Simulation summary

compound; symmetry; system; functional; density of electronic states g(E) within roughly 0.2 eV on either side of the Fermi level [states/eV per atom]
CrB-type molybdenum monoboride(100) slab; -; film thickness 9.4 Å; HSE; 0.383
CaZnIn4(110) slab; Cmcm, orthorhombic; film thickness 4.3 Å; HISS; 0.355